Computed values

crystal, case, functional, remark, isotropic ¹¹⁵In hyperfine coupling (mean over 13 sites where that is In) [MHz], "isotropic hyperfine coupling constant (hfcc) of indium-115, minimum for the 13 sites in which that atom is indium [MHz]", "isotropic hyperfine coupling constant (hfcc) of indium-115, maximum for the 13 sites in which that atom is indium [MHz]", scatter (1σ) of the isotropic ¹¹⁵In hyperfine coupling (over 13 sites where that is In) [MHz], isotropic ¹¹⁵In hyperfine coupling (mean over the 9 sites where it's bonded to 4 O) [MHz], isotropic ¹¹⁵In hyperfine coupling (mean over the 3 sites where it's bonded to 5 O) [MHz]
amorphous phase of InGaZnO₄ (270 K/ps quench), metal with the most spin at an O vacancy (charge +1), r2SCAN, not checked against measurements; a learned potential made the glass; this method's Ga and In couplings were 30 to 70% too small in two measured radicals; the isotropic part lacks core polarization; such forms are almost never the stable ones; most sites may ionize in a larger cell; some sites aren't minima in HSE06, 2930, 1457, 5102, 1240, 2961, 3116